Compound & Space group & System & Theory & Remark & Result \\
\hline
Pb2NbIrO6 & Fm-3m & - & DFT-HSE06 & doubtful & hole mass (harmonic mean over directions) 1.641 m_e \\
La2SiO5 & C2/c & +1.5% isotropic strain within the (001) plane & DFT-PBEsol & - & hole mass (harmonic mean over directions) 2.136 m_e; energy relative to the unstrained cell 3.358 meV/atom; mean in-plane stress, positive in tension 2.246 GPa \\
anorpiment (As2S3) & P-1 & - & r²SCAN+D3(BJ) & - & hole mass (harmonic mean over directions) 1.330 m_e; median energy of the optical transitions 5.374 eV \\
Zn2SnGeN4 & Pmn2_1 & - & DFT-PBEsol & - & hole mass (harmonic mean over directions) 0.286 m_e \\